crystal	space group	system	method	energy difference ΔE with respect to the unstrained lattice [meV/atom]	shear component of the stress tensor [GPa]
ordered Ge0.125Si0.875	Pmm2	strained +4.5% in shear between [100] and [010]	PBEsol	5.944	2.080